When a (103) slab of Ta2ZrC2 [Immm, #71] is calculated with r2SCAN+rVV10, the surface energy γ is 2.5 J m-2. We ran r2SCAN meta-GGA on a (20-3) slab of ordered CuIn0.0625Al0.9375SeS [C2, #5] and found that its surface energy γ is 0.5 J m-2. When a (110) slab of Heusler AlZrCu2 is calculated with r2SCAN meta-GGA, the surface energy γ is 1.9 J m-2. When a (001) slab of Ni2Zr6N [C2/m, #12] (non-spin-polarized) is calculated with GGA-PBEsol, the surface energy γ is 1.9 J m-2. We ran r2SCAN meta-GGA on a (211) slab of Pr3Si2 [P4/mbm, #127] and found that its surface energy γ is 1.0 J m-2. We ran r2SCAN meta-GGA on the (011) surface of Y2Pd5Zn5 [Pmmm] and found that its surface energy γ is 1.4 J m-2. When a (012) slab of NiHf2P [P21/m, #11] (non-spin-polarized) is calculated with r2SCAN meta-GGA, the surface energy γ is 1.8 J m-2. When the (111) surface of La2AlSb4 [P-4m2] is calculated with r2SCAN+rVV10, the surface energy γ is 0.8 J m-2. When a (201) slab of InPd2Ho2 [P4/mbm, #127] is calculated with r2SCAN meta-GGA, the surface energy γ is 1.2 J m-2. When a (20-1) slab of Sc5SiTe5 [C2/m, #12] is calculated with r2SCAN meta-GGA, the surface energy γ is 0.5 J m-2. We ran r2SCAN+rVV10 on the (331) surface of Ta3Cr3N [Fd-3m] and found that its surface energy γ is 3.2 J m-2. We ran r2SCAN meta-GGA on a (2-1-13) slab of ordered Sn0.5Ge0.5NbP3O12 [R3, #146] (remark: may be polar) and found that its surface energy γ is 1.2 J m-2. We ran r2SCAN+rVV10 on a (10-11) slab of Al3Sc9O2 [P-3m1, #164] and found that its surface energy γ is 1.5 J m-2. When the (20-21) surface of ScRuSi [P-62m] is calculated with r2SCAN meta-GGA, the surface energy γ is 2.2 J m-2. When the (100) surface of spinel CdAl2S4 [Fd-3m] is calculated with r2SCAN meta-GGA, the surface energy γ is 0.7 J m-2. When the (210) surface of Rh2WO6 [P42/mnm] is calculated with r2SCAN meta-GGA, the surface energy γ is 1.6 J m-2.